Calculated properties

reaction Mo(N(CH3)2)4* + H* → Mo(N(CH3)2)3* + HN(CH3)2* on Si-terminated Mo5Si3(110) | harmonic transition-state theory on RPBE//rev-vdW-DF2 (remark: a lower path, on which other bonds change too, may exist; a much lower path may exist) | log10 of the forward rate constant in s⁻¹ (200 °C, per site at unit coverages) -20.5 | log10 of the forward rate constant in s⁻¹ (300 °C, per site at unit coverages) -15.1 | log10 of the forward rate constant in s⁻¹ (400 °C, per site at unit coverages) -11.3 | log10 of the backward rate constant in s⁻¹ (300 °C, per site at unit coverages) -16.1
reaction of Mo(OH)2F4 with H2O to form Mo(OH)3F3 and HF in the gas phase | transition-state theory with Eckart tunneling on CCSD(T)//ωB97X-D3(BJ) (remark: the same calculation in ωB97M-V missed its lab check on rates; its basis overbinds saddles with such heavy atoms, so the barrier is probably too low) | log10 of the rate constant in cm³ molecule⁻¹ s⁻¹ (100 °C, high-pressure limit) -20.3 | log10 of the rate constant in cm³ molecule⁻¹ s⁻¹ (200 °C, high-pressure limit) -19.0 | log10 of the rate constant in cm³ molecule⁻¹ s⁻¹ (300 °C, high-pressure limit) -18.2 | log10 of the rate constant in cm³ molecule⁻¹ s⁻¹ (400 °C, high-pressure limit) -17.6
exchange reaction TiH2I2(g) + BH3(g) → TiH3I(g) + BH2I(g) | ωB97X-D3(BJ) | Ti-H distance (new bond in the first product) 1.68 Å | Ti-H Mayer bond order (new bond in the first product) 0.97 | Hirshfeld charge on the Ti in the first product 0.46 e | B-I distance (new bond in the second product) 2.10 Å | B-I Mayer bond order (new bond in the second product) 1.36 | Hirshfeld charge on the B in the second product 0.12 e
wurtzite-type AlN with strontium substituted on 8.33% and zirconium on 8.33% of the cation sites, fully relaxed, one Al40Sr4Zr4N48 SQS, uniform switching through the layered hexagonal (P6_3/mmc) structure | HSE06 on r²SCAN+rVV10 geometries | calculated band gap (at the transition state) 2.99 eV
ZB GaN containing 12.5% beryllium and 12.5% titanium (cation basis), zero external stress, random alloy modelled by one Ga36Be6Ti6N48 SQS | GGA-PBEsol (remark: not checked against measurements) | energy relative to the wurtzite phase -3.9 meV per formula unit
overlayer of Al2O3 on (001)-oriented InP terminated by indium atoms, P atom (bonded to 4 In at 2.60 to 2.69 Å; 2.6 Å from the defect's centre; 1.6 Å into the InP from the interface) at an In dangling bond (backed by two P and one O) (charge +1; 0.6 Å into the InP from the interface) in a stack | HSE06 ΔSCF (remark: atoms' shifts narrowly missed their lab check; one small model of the interface; the defect has rebonded away from its first site) | core-level P 2p binding-energy shift (relative to the same atom without the defect) 0.68 eV
amorphous In-Zn-O with In:Zn = 1:3, O atom (bonded to 1 In and 3 Zn at 1.89 to 2.11 Å), quenched structure 6, no defects | r²SCAN (remark: such values missed their lab check; a learned potential made the glass; the sign means little, as η is near 1) | quadrupole coupling C_Q of ¹⁷O 2.15 MHz | field-gradient asymmetry η 0.93
reaction of SiBr4 with CH3C(O)OH to form SiBr3OC(CH3)(O) and HBr in the gas phase | ωB97X-D3(BJ) | activation entropy at 298 K and 1 bar (from separated reactants, singlet path) -174.4 J/(mol K) | zero-point contribution to the activation enthalpy (from separated reactants, singlet path) -5.6 kJ/mol